DFT results

cubic K2ThTeO6 [Fm-3m]; DFT (r2SCAN); vibrational free energy (50 K) 56 meV/atom; vibrational free energy (100 K) 54 meV/atom; vibrational free energy (200 K) 42 meV/atom; vibrational free energy (298 K) 22 meV/atom; vibrational free energy (600 K) -79 meV/atom; vibrational free energy (1000 K) -269 meV/atom
AmOI [P4/nmm]; r²SCAN+rVV10; vibrational free energy (50 K) 32 meV/atom; vibrational free energy (100 K) 26 meV/atom; vibrational free energy (200 K) 2 meV/atom; vibrational free energy (298 K) -32 meV/atom; vibrational free energy (600 K) -178 meV/atom; vibrational free energy (1000 K) -431 meV/atom
rhombohedral AgPS2 [R-3]; DFT (r2SCAN); vibrational free energy (50 K) 38 meV/atom; vibrational free energy (100 K) 33 meV/atom; vibrational free energy (200 K) 13 meV/atom; vibrational free energy (298 K) -17 meV/atom; vibrational free energy (600 K) -151 meV/atom; vibrational free energy (1000 K) -386 meV/atom
hexagonal Cs3B6H12S4Br [P63mc]; DFT (r2SCAN); vibrational free energy (50 K) 153 meV/atom; vibrational free energy (100 K) 151 meV/atom; vibrational free energy (200 K) 140 meV/atom; vibrational free energy (298 K) 124 meV/atom; vibrational free energy (600 K) 50 meV/atom; vibrational free energy (1000 K) -90 meV/atom
C4H8CuN2O6 [P21/c]; r²SCAN+rVV10; vibrational free energy (50 K) 189 meV/atom; vibrational free energy (100 K) 187 meV/atom; vibrational free energy (200 K) 179 meV/atom; vibrational free energy (298 K) 166 meV/atom; vibrational free energy (600 K) 104 meV/atom; vibrational free energy (1000 K) -19 meV/atom
alpha-NaVO3 [C2/c]; DFT (r2SCAN); vibrational free energy (50 K) 69 meV/atom; vibrational free energy (100 K) 67 meV/atom; vibrational free energy (200 K) 56 meV/atom; vibrational free energy (298 K) 37 meV/atom; vibrational free energy (600 K) -57 meV/atom; vibrational free energy (1000 K) -236 meV/atom
cubic CuCo4AlSe8 [F-43m]; DFT (r2SCAN); vibrational free energy (50 K) 38 meV/atom; vibrational free energy (100 K) 35 meV/atom; vibrational free energy (200 K) 20 meV/atom; vibrational free energy (298 K) -5 meV/atom; vibrational free energy (600 K) -123 meV/atom; vibrational free energy (1000 K) -339 meV/atom
δ-SrSiO3; DFT (r2SCAN); vibrational free energy (50 K) 81 meV/atom; vibrational free energy (100 K) 79 meV/atom; vibrational free energy (200 K) 70 meV/atom; vibrational free energy (298 K) 54 meV/atom; vibrational free energy (600 K) -28 meV/atom; vibrational free energy (1000 K) -190 meV/atom